Formula, Symmetry, Case, Method, Remark, Calculated band gap [eV]
AgCu₂AsSe₄, I4̄2m, -, HSE06, doubtful, 0.6
Co₂NiGa, P4/mmm, -, HSEsol, -, 0.0
C₄H₆N₆S₃, C2/c, -, r2SCAN+D3(BJ), -, 1.9
Rh₃IrAl₄, P4/mmm, "biaxial ε∥ = +2%, (110) plane", TM, -, 0.0
PuNTe, P4/nmm, "biaxial ε∥ = +1%, (001) plane", HSE12, -, 0.0
KLiCrO₄, I4̄, "biaxial ε∥ = +2%, (001) plane", HSE06, -, 4.6
Ba4Pd, Pm-3m, on the lattice of Ba4Ni, HISS, -, 0.0
InAl₄As₄Sb, I4̄m2, -, r²SCAN, -, 1.3
LaLiCdAs₂, P3m1, -, HSE06, -, 1.3
SnPt₂MoTe₈, P2/m, -, rev-vdW-DF2, -, 0.0
Hf2VMoN2, Amm2, -, AM05, -, 0.0
C6H4F8N2O6, P-1, -, HSE06+D3, -, 6.3